When holes in ZnTi(SO4)3 (space group R3c) is calculated with r²SCAN + spin-orbit coupling (remark: The holes are so heavy that they may hop rather than move in bands, which the calculation assumes), the thermoelectric power at 900 K and a carrier density of 1e+18 cm⁻³ is 874 μV K⁻¹, the thermoelectric power at 900 K and a carrier density of 1e+19 cm⁻³ is 676 μV K⁻¹, the thermoelectric power at 900 K and a carrier density of 1e+20 cm⁻³ is 478 μV K⁻¹ and the thermoelectric power at 900 K and a carrier density of 1e+21 cm⁻³ is 277 μV K⁻¹.
When Ba2Ga7Sn (space group No. 115) is calculated with PBEsol + spin-orbit coupling, the resistivity temperature coefficient α at 300 K is 0.35 % per K, the specific electrical resistance at 77 K is 3.8 μΩ-cm, the lowest 8 nm nanowire resistivity among the three axes at 300 K is 30 μΩ-cm, the current-weighted electron mean free path at 300 K is 9.7 nm, the Drude scattering time τ at 300 K is 9.9 fs and the electronic part of the thermal conductivity at 300 K derived from the electrical resistivity via the W–F law is 38 W/mK.